| Compound | Symmetry | Method | Unscreened free-carrier plasma energy ħω_p [eV] | Smallest eigenvalue of the unscreened plasma frequency tensor [eV] | First (lowest) plasmon energy [eV] | −ε′/ε″ (633 nm) | Solar absorptance α<sub>s</sub> (opaque) [%] | Luminous transmittance T<sub>lum</sub> for a 10 nm thin film [%] |
|---|---|---|---|---|---|---|---|---|
| Sc<sub>5</sub>GaS<sub>4</sub> | I4/m | r2SCAN meta-GGA | 3.84 | 3.62 | 18.80 | 0.00 | 51 | 39 |